{"formula": "La4PtAu2Pb", "sg": "Cm", "xc": "r2SCAN+rVV10+SOC", "remark": "doubtful: it includes the strain energy of another functional's geometry", "enthalpy of mixing ΔH_mix from the Pmm2 end members La4Au3Pb and La4Pt3Pb [meV atom⁻¹]": -0.675}